First-principles data

With r2SCAN, we obtain for ZrIrAl5 (space group P4/mmm) a volume of 17.0 Å³ per atom.
Calculations on double perovskite Ba2InTaO6 with HSE06 yield a formation energy of -2.77 eV per atom.
Calculations on CdZn4O5 (space group I-4m2) with r2SCAN yield a lattice thermal conductivity in its best direction at 300 K by the Boltzmann equation in r2SCAN of 18.78 W/(m K).
Calculations on Cu3AsTe4 (space group I-42m) with r2SCAN+rVV10 (remark: without scattering by electrons; metallic, and in good metals electrons carry most of the heat; the lattice part leaves out scattering by electrons, so may be too high) yield a lattice thermal conductivity along a at 300 K by the Boltzmann equation in r2SCAN of 6.99 W/(m K), a lattice thermal conductivity along b at 300 K by the Boltzmann equation in r2SCAN of 6.99 W/(m K), a lattice thermal conductivity along c at 300 K by the Boltzmann equation in r2SCAN of 5.51 W/(m K), a mean lattice thermal conductivity with one isotope of each element at 300 K by the Boltzmann equation in r2SCAN of 6.60 W/(m K) and a lattice thermal conductivity in its best direction at 300 K by the Boltzmann equation in r2SCAN of 6.99 W/(m K). As measured, Cu3AsTe4 (phase not stated) has a thermal conductivity of 5.9 W/(m K) (300 K).
With r2SCAN+rVV10, we obtain for Cd3TeSe2 (space group Cc) a formation energy of -0.65 eV per atom.
With r2SCAN+rVV10, we obtain for the (21-30) face of Pd3Pb2Sb (space group P63/mmc) a work function of 4.45 eV.
With r2SCAN, we obtain for Sc3MoN4 (space group I-43m) a shear modulus of 171 GPa and a Young's modulus of 415 GPa.
Calculations on ilmenite-type ZnSnO3 (temperature: 300, mass of: Zn, mass: 24.3) with Boltzmann equation in the hybrid HSE06, with Zn's mass set to 24.3 yield a mean lattice thermal conductivity at 300 K by the Boltzmann equation in HSE06, with one element's mass changed of 8.32 W/(m K), a lattice thermal conductivity in its best direction at 300 K by the Boltzmann equation in HSE06, with one element's mass changed of 9.29 W/(m K), a lattice thermal conductivity in its worst direction at 300 K by the Boltzmann equation in HSE06, with one element's mass changed of 6.37 W/(m K), a ratio of the best direction's lattice thermal conductivity to the worst's at 300 K by the Boltzmann equation in HSE06, with one element's mass changed of 1.46, a mean lattice thermal conductivity with one isotope of each element at 300 K by the Boltzmann equation in HSE06, with one element's mass changed of 8.41 W/(m K) and a mean width of the phonons, as a share of their frequency, at 300 K by the Boltzmann equation in HSE06, with one element's mass changed of 2.09 %.